{"compound": "MgZr3Co3Ru", "space_group": "#8", "method": "SOGGA", "remark": "doubtful: it includes the strain energy of another functional's geometry", "ΔH_mix relative to MgZr3Ru4 (R-3m) and MgZr3Co4 (R-3m) [meV per atom]": -6.779}